Simulation summary

Hf2B2O7 [P21/m] by HSE06 → static dielectric constant ε0 12.9
Lu2MgAl4HfO12 [Pm, no. 6] by HSE06 → static dielectric constant ε0 16.2
bixbyite Al2O3 [Ia-3, no. 206] by HSE06 → static dielectric constant ε0 9.5; vs experiment: Al2O3 (α, R-3c): static permittivity 9.6 (at 1 MHz)
Sc2WO6 [P2/c, no. 13] by r²SCAN → static dielectric constant ε0 28.8
M'-YTaO4 [P2/c, no. 13] by HSE06 → static dielectric constant ε0 16.2
CdSc2Ga4TiO12 [P-1, no. 2] by r²SCAN → static dielectric constant ε0 13.9
Y2HfO5 [P-1, no. 2] by r²SCAN → static dielectric constant ε0 17.7
Tl4WO5 [I4, no. 79] by r²SCAN → static dielectric constant ε0 36.7